First-principles data

* wurtzite aluminium nitride in P6_3mc, calcium-zinc pair (Ca(Al)–Zn(Al)), charge -1, spin 1/2, about Cs symmetry, nucleus: Al with 4 N at 1.87 to 1.90 Å, 4.5 Å from the atom with the most spin, mean of 2 alike: r²SCAN on HSE06 geometries e²qQ/h of ²⁷Al 2.43 MHz, spin density integrated over the atom's Voronoi cell 0.004 electrons
* alpha-aluminum(III) oxide in R-3c, carbon-copper pair (C(O)–Cu(i)), charge 0, spin 1/2, about C1 symmetry, nucleus: Al with 5 O at 1.87 to 2.04 Å and 1 C at 1.97 Å, 3.55 Å from the atom with the most spin: DD-PBE0 on HSE06 geometries e²qQ/h of ²⁷Al -13.5 MHz, spin density integrated over the atom's Voronoi cell 0.019 electrons